DFT results

Sn8S2Se3Te3 (Pmm2) (-2% biaxial strain in the (010) plane) was studied in GGA-PBE, where its energy relative to the unstrained cell equals 5.193 meV/atom and its mean in-plane stress, positive in tension equals -1.447 GPa.

Ga2Al4As3Sb3 (Cm, #8) (biaxially strained by -0.75% in the (100) plane) was studied in GGA-PBEsol, where its energy relative to the unstrained cell equals 0.904 meV/atom and its mean in-plane stress, positive in tension equals -0.716 GPa.

Within MACE-MPA-0 (machine-learned potential), α-cristobalite GeO2 (biaxially strained by +2% in the (001) plane) is found to have an energy relative to the unstrained cell of 1.948 meV/atom and a mean in-plane stress, positive in tension of 0.977 GPa.

Within PET-OMat-S (machine-learned potential), M'-type YTaO4 (uniaxially strained by -1% along [010]) is found to have an energy relative to the unstrained cell of 0.408 meV/atom and a uniaxial stress, positive in tension of -1.093 GPa.

Within r²SCAN, Li3N (P6/mmm, #191) (uniaxially strained by +1% along [0001]) is found to have an energy relative to the unstrained cell of 0.425 meV/atom and a uniaxial stress, positive in tension of 1.453 GPa.

Within GGA-PBE, ordered Sr0.5Ca0.5FeO3 (P4/mmm, #123) (biaxially strained by -1.5% in the (100) plane) (remark: doubtful) is found to have an energy relative to the unstrained cell of 3.639 meV/atom.

Within GFN1-xTB (tight binding), CoNiSi4 (R-3m) (+2% biaxial strain in the (10-10) plane, other dimensions held) is found to have an energy relative to the unstrained cell of 9.193 meV/atom and a mean in-plane stress, positive in tension of 4.796 GPa.

Within GGA-PBEsol, Nb5Al2C3 (R-3m, #166) (biaxially strained by +2.25% in the (0001) plane) (remark: doubtful) is found to have an energy relative to the unstrained cell of 15.48 meV/atom.